crystal, system, theory, remark, "surface energy per unit area (mean of both faces, relative to the crystal and free HF and H2O at 0 K) [J m⁻²]", ΔE vs. bulk m-phase (P21/c) and free HF and H₂O at 0 K [meV per cation], total energy of the corresponding bulk phase relative to the bulk m-phase (P21/c) [meV per cation], "reaction energy ΔEr of the pristine film with HF, releasing H₂O, per O replaced by 2 F (negative if favourable) [eV]", absolute value of the vacuum-level discontinuity across the film [eV]
unsupported (010) nanosheet comprising 8 cationic layers of orthorhombic Pca21-HfO₂, "polar axis: c, surface substitution: one O by 2 F, substitutions per face: 2, cell area: 26 Å²", LDA on r²SCAN+rVV10 geometries, not checked against measurements, -1.1, -175.7, 48.6, -2.648, 0.00